DFT results

Formula	Space group	System	Method	Remark	Result
a-SiO2 with an OH site density of 4.1 sites/nm²	-	inhibitor layer of FC6H4NH2 (bound by FC6H4NH2 + OH* → C6H5NF* + H2O), 1.45 nm² cell	HSE06-D3(BJ)//r²SCAN+rVV10	r2SCAN+rVV10 missed its lab check on layers' densities and losses; one patch of a glass that a learned potential made; the slab has a lower form; this layer may not form	reaction energy per added molecule (from 0 to 0.7 per nm²) -0.11 eV; reaction energy per added molecule (from 0.7 to 1.4 per nm²) 0.04 eV; reaction energy per added molecule (from 1.4 to 2.1 per nm²) -0.06 eV; reaction energy per added molecule (from 2.1 to 2.8 per nm²) 0.21 eV
β-Si3N4(0001) surface with 6.0 NH2 and 6.0 NH groups per nm²	-	F atom (in F5H5HfN3W; bonded to W and Hf) of the adsorbed product of the step Hf-N-H* + WF6 → Hf-N-WF5* + HF (earlier: HfCl4 binds at N-H and loses Cl as HCl, then NH3 replaces the grafted group's Cl with NH2, releasing HCl (three times)), coverage 0.67 per nm²	PBEsol ΔSCF on r²SCAN+rVV10 geometries	its lab check passed, but had no case like this; the product may have lower forms	core-level F 1s binding energy (from the vacuum level of the adsorbate-free surface, calibrated to one measured line) 688.87 eV
cubic scandium trialuminide	No. 221	vacancy-mediated migration of Co, on Al's site, paired with a vacancy of Al, rich limits set by the pure elements or spontaneous vacancies, ignoring other compounds	RPBE on r²SCAN geometries	the same calculation in r2SCAN missed its lab check; diffusion in real samples may be far faster	activation energy of diffusion with equilibrium vacancies (Al-rich) 2.73 eV; activation energy of diffusion with equilibrium vacancies (Sc-rich) 2.15 eV
amorphous InGaZnO4 of low density (5.53 g/cm³)	-	In atom (bonded to 5 O; 3.73 Å from the defect) at interstitial H (charge -1; as H on metal; nearest metals Zn at 1.6 Å, Zn at 1.7 Å, Zn at 2.5 Å, Zn at 2.9 Å and Zn at 3.1 Å)	r²SCAN	such values missed their lab check, which had only other elements; a learned potential made the glass; usually not the lowest form at this charge; includes a lasting rearrangement of the glass	quadrupole coupling C_Q of ¹¹⁵In 285 MHz; field-gradient asymmetry η 0.80
Mo	Im-3m	jump of one solute Ir atom into a neighboring Mo vacancy, 2.73 Å jump with fractional vector 0.5, 0.5, 0.5	RPBE + a wind-force scattering model	the same calculation in r2SCAN missed its lab check; its sign is often wrong in transition metals	electron-wind coefficient K, the wind's effective charge times the resistivity (negative if pushed along the electron flow) (current along the jump) -211 μΩ cm
coincidence interface of Mo(110) with Al-terminated α-Al2O3(0001)	-	matched at 11:4 surface cells, rotated by 7.1°, Al2O3 strained by 2.4% and -3.9%	RPBE	the same calculation in r2SCAN missed its lab check; an idealized interface; the partner is strained, as a thick film wouldn't be	work of adhesion 0.99 J/m²; work of separation (each face keeping its interfacial atoms) 1.55 J/m²
amorphous indium gallium oxide with an atomic In:Ga ratio of 1:2	-	O atom (bonded to 2 In and 2 Ga; 2.91 Å from the defect) at an O vacancy holding one H (charge +1; as H on metal; the missing O was bonded to 2 In and 2 Ga; nearest metals Ga at 1.8 Å, Ga at 2.2 Å, In at 2.3 Å, In at 2.7 Å and Ga at 3.5 Å)	HSE06 on r²SCAN geometries	such values missed their lab check; a learned potential made the glass; includes a lasting rearrangement of the glass	quadrupole coupling C_Q of ¹⁷O -3.07 MHz
SiO2 on the polar faces of GaN	-	N atom (bonded to 4 Ga at 1.92 to 1.99 Å; 2.4 Å from the defect's centre; 6.0 Å into the GaN from the interface at the N face (000-1) of GaN) at interstitial H (charge -1; 4.6 Å into the GaN from the interface at the N face (000-1) of GaN) in a stack	HSE06 ΔSCF	atoms' shifts narrowly missed their lab check; one small model of the interface	core-level N 1s binding-energy shift (relative to the same atom without the defect) -0.55 eV
single Cu atom on unsupported pristine trigonal-prismatic (1H) monolayer WSe2 at 2% equibiaxial tensile strain	-	where it lands	r²SCAN+rVV10	this method missed its lab check	distance from the sheet's mid-plane 2.78 Å
O vacancy with added 2 F near the interface of HfO2/SiO2 on Si0.75Ge0.25(001) strained to Si	-	0.1 Å into the amorphous SiO2 from interface 1, the upper (001) face of Si0.75Ge0.25 against SiO2	HSE	one site in one model; this method missed its lab check	isotropic Si-29 hyperfine coupling of the atom with the most spin (charge state +1) -361.7 MHz
amorphous In-Ga-Zn oxide (In:Ga:Zn = 2:1:3)	-	O atom (neighbours Ga at 1.90 Å (which has 5 O), In at 2.06 Å (4 O), In at 2.18 Å (6 O); 2.57 Å from the defect) at interstitial H (charge -1; as H on metal; nearest metals Zn at 1.7 Å, In at 2.0 Å, Zn at 3.0 Å, In at 3.0 Å and Zn at 3.5 Å)	HSE06 ΔSCF on r²SCAN geometries	not checked against measurements; a learned potential made the glass; usually not the lowest form at this charge; without the cell's charged background, about 0.2 eV higher per unit of positive charge	core-level O 1s binding-energy shift (relative to its element's mean in the defect-free film) -0.34 eV
non-crystalline In2O3	-	O atom (bonded to 3 In; 2.83 Å from the defect) (the higher in coupling of 2 such) at interstitial H (charge +1; as a hydroxyl; nearest metals In at 2.7 Å, In at 2.8 Å, In at 3.1 Å, In at 3.2 Å and In at 3.2 Å)	r²SCAN	such values missed their lab check; a learned potential made the glass; includes a lasting rearrangement of the glass; the sign means little, as η is near 1	quadrupole coupling C_Q of ¹⁷O 5.52 MHz; field-gradient asymmetry η 0.97
ionization of [Pd(NH3)2(H2O)2]²⁺ in water to H⁺ and the conjugate base [Pd(NH3)2(OH)(H2O)]⁺	-	-	r²SCAN-D4/SMD//B3LYP-D4 with no outer waters and a literature proton hydration energy	the same calculation in ωB97M-V/SMD missed its lab check; the method's mean absolute error on like measurements is 4.0 log units	pKa at 25 °C 3.0
substitutional F on the O site in amorphous Ga-Zn-O (Ga:Zn = 1:1)	-	at an O site originally bonded to Ga at 1.83 Å, Ga at 1.88 Å, Zn at 1.99 Å	HSE	a learned potential made the glass; not checked against measurements; one site in one model	reaction energy of filling the O vacancy (negative if favourable) (from ½F2, charge 0 when empty and +1 when filled, Fermi level at the conduction band minimum) -3.90 eV; reaction energy of filling the O vacancy (negative if favourable) (from ½F2, charge +2 when empty and +1 when filled, Fermi level at the conduction band minimum) -5.30 eV
gas-phase reaction Fe(CO)4(PH3) → Fe(CO)3(PH3) + CO	-	-	a collision-limit estimate on r²SCAN-D4//PBE0-D3(BJ)	not checked against measurements; a ground state's spin is unsure	log10 of an upper bound on the high-pressure rate constant in s⁻¹ (200 °C) -0.4; log10 of an upper bound on the high-pressure rate constant in s⁻¹ (300 °C) 3.1; log10 of an upper bound on the high-pressure rate constant in s⁻¹ (400 °C) 5.6
surface decomposition of C2H6* to C2H5* + H* on the Al termination of RuAl(100)	-	-	rev-vdW-DF2	-	C-H distance in the transition state (breaking bond) 1.53 Å; magnitude of the transition state's imaginary frequency (rigid slab) 1336 cm-1; net Bader charge on the adsorbate in the transition state -0.63 e; zero-point correction to the forward barrier -0.16 eV
amorphous In-Ga-Zn oxide (In:Ga:Zn = 5:1:3)	-	In atom (bonded to 5 O and 1 H; to 6 O without the defect; 2.16 Å from the defect) at an O vacancy holding two H (charge +2; as one H on metal and a hydroxyl; the missing O was bonded to 3 In and 1 Zn; nearest metals In at 2.0 Å, In at 2.5 Å, In at 2.6 Å, Zn at 2.6 Å and In at 3.6 Å)	r²SCAN	such values missed their lab check, which had only other elements; a learned potential made the glass	quadrupole coupling C_Q of ¹¹⁵In 185 MHz; field-gradient asymmetry η 0.69
amorphous In-Zn oxide (In:Zn = 1:1)	-	O atom (bonded to 2 In and 2 Zn; 3.76 Å from the defect) at an O vacancy (charge 0; the missing O was bonded to 1 In and 3 Zn; nearest metals In at 1.5 Å, Zn at 1.7 Å, Zn at 2.4 Å, Zn at 2.4 Å and In at 3.4 Å)	r²SCAN	not checked against measurements; a learned potential made the glass; with the core hole its sign may differ	initial-state O 1s binding-energy shift (relative to its element's mean in the defect-free film) 0.03 eV; initial-state O 1s binding-energy shift (relative to the same atom without the defect) -0.06 eV
aqueous Ge-H bond oxidation with AcOOH as the oxidant in the GeH2(SiH3)-H cluster used to model SiGe	-	3 further explicit waters, etchant at 1 mol/L, one-step oxidation	ωB97M-V/SMD//B3LYP-D4	this method missed its lab check; probably too high, as this functional overestimates saddles with a long O-O bond	Gibbs energy of the transition state relative to the separated reactants (Ge-O forms, H-O forms, Ge-H breaks and O-O breaks, 25 °C) 133.9 kJ/mol
an isolated pair of neutral Al and Sc atoms	-	lowest electronic state found, head-on collision, by centre-of-mass energy	scalar-relativistic Hartree-Fock	not checked against measurements	distance of closest approach (at 1000 eV) 0.4274 Å; distance of closest approach (at 3000 eV) 0.2691 Å
gas-phase ligand exchange MoH2Cp2 + BCl3 → MoHCp2Cl + BHCl2	-	-	PW6B95-D3(BJ)//ωB97X-D3(BJ)	not checked against measurements	reaction enthalpy at 298 K 7.7 kJ/mol
cubic cadmium sulfide	No. 216	(111) nanotwin three interplanar spacings thick, both faces together	HSE06 on r²SCAN geometries	-	step in an electron's potential energy across the fault (going towards the cation face) 0.078 eV
Si vacancy (V_Si) near the interface of a coherent Si0.75Ge0.25 film on Si(001)	-	4.8 Å into the Si0.75Ge0.25 from interface 1, at a site bonded to 4 Si	TASK	one site in one model; shallow levels aren't counted; a nearby site is lower; a lower state of another sort isn't counted; includes a wider rearrangement of the stack	stable charge with the Fermi level at the VBM of Si0.75Ge0.25 0.00 e; stable charge with the Fermi level at the CBM of Si0.75Ge0.25 -2 e
H-terminated Si0.5Ge0.5(100)-(2×1) with one H per dimer atom	-	etch step (*Ge)(*GeH)(*Si)SiH + H(g) → (*Ge)(*GeH)SiH2 + *Si• (H• breaking the Si-Si back bond), at a site with one Si that starts bonded to H at 1.49, Si at 2.36, Ge at 2.40 and Ge at 2.45 Å, whose 2.36 Å bond breaks, 1.22 nm² cell	r²SCAN+rVV10	its k-points omit Γ, so the gap may be too wide; one random arrangement of the alloy	calculated gap of the thin slab with its surface states (before the step) 1.68 eV; calculated gap of the thin slab with its surface states (with the products adsorbed) 0.85 eV
gaseous RhCp(C2H4)2	-	-	ωB97M-V//PBE0-D3(BJ)	-	ground-state spin multiplicity 1
gallium arsenide	-	K(Ga) defect, charge -2, K relaxed off the site	r²SCAN	rough, as an atom is too loosely held to be harmonic	on-site force constant of K (softest direction) 2.9 eV/Å²; on-site force constant of K (intermediate direction) 2.9 eV/Å²; on-site force constant of K (stiffest direction) 8.5 eV/Å²
monoclinic zirconia	No. 14	Cu(Zr) defect, charge +2, spin 3/2, about C1 symmetry, nucleus: O with 3 Zr at 2.19 to 2.27 Å, 6.23 Å from the atom with the most spin	PBEsol on HSE06 geometries	a lower, rearranged state exists; the ground state is unsure	isotropic ¹⁷O hyperfine coupling a -6.47 MHz; axial ¹⁷O hyperfine coupling b (A∥ = a + 2b) -24.9 MHz; quadrupole coupling eQVzz/h of ¹⁷O -8.00 MHz; net spin on the atom (in its Voronoi cell) 0.509 electrons
aqueous reaction Si(OH)3-N(SiH3)2 + HF + H3O⁺ (Si–N cleavage, silicon nitride cluster model)	-	3 further explicit waters, etchant at 1 mol/L, its parts already together, associative path	LC-ωPBE-D3(BJ)/SMD//B3LYP-D4	this method missed its lab check	Gibbs energy of the reactant complex relative to the separated reactants (25 °C) 26.9 kJ/mol; Gibbs energy of the first transition state relative to the separated reactants (Si-F forms and 2 H transfers, 25 °C) 57.3 kJ/mol; Gibbs energy of the intermediate relative to the separated reactants (adduct, 25 °C) 3.3 kJ/mol; Gibbs energy of the second transition state relative to the separated reactants (Si-N breaks, 25 °C) 22.1 kJ/mol; Gibbs energy of the product complex relative to the separated reactants (25 °C) -25.2 kJ/mol
amorphous Ga-Zn oxide (Ga:Zn = 2:1)	-	Zn atom (bonded to 4 O at 1.91 to 2.11 Å), defect-free, quenched sample 2	r²SCAN with semicore states	such values missed their lab check; a learned potential made the glass	quadrupole coupling C_Q of ⁶⁷Zn 21.0 MHz
bare NiSi(010), in the setting Pnma, whose b is the shortest axis	-	surface Ni atom (bonded to 5 Si, and to Ta of the adsorbate; level with the adsorbate-free surface's top heavy atom) beside intact adsorbed TaCl5, coverage 0.89 per nm²	r²SCAN ΔSCF on r²SCAN+rVV10 geometries	its lab check passed, but had no case like this; the thin slab distorts; the surface is metastable, as it has a lower form; its calibration, in a metal, may not carry over; at best metastable, as a reacted form is lower	core-level Ni 2p3/2 binding energy (from the Fermi level, calibrated to one measured line) 853.61 eV
H2O adsorbed on GaN(0001), with OH on three in four of the top Ga atoms and H2O on the rest	-	coverage 0.95 per nm², intact	r²SCAN+rVV10	the slab has an unscreened polarization field; the surface is metastable, as it has a lower form; a bond of the surface opens	net Bader charge on the adsorbate 0.03 e; vacuum level shift on adsorption 0.29 eV
gas-phase dissociative electron attachment e⁻ + CH2Ph → C7H6 (SMILES [CH]c1ccccc1) + H⁻	-	parent molecule: benzyl radical	CCSD(T)//ωB97X-D3(BJ)	not checked against measurements; a ground state's spin is unsure	thermochemical threshold energy at 0 K 3.99 eV